[r2SCAN] V₃SbO₉ (space group Cc, #9): mean Bader charge (V) = 2.29 e, mean Bader charge (Sb) = 2.16 e, mean Bader charge (O) = -1.00 e